Simulation summary

the reaction CHCHCHCHC* → CHCCHCHC* + H* on Ru(10-11) was studied in optB88-vdW//rev-vdW-DF2 (remark: the same calculation in rev-vdW-DF2 missed its lab check; the saddle is mainly another motion than the bond's breaking), where its reaction barrier measured from the adsorbed reactant equals 0.80 eV.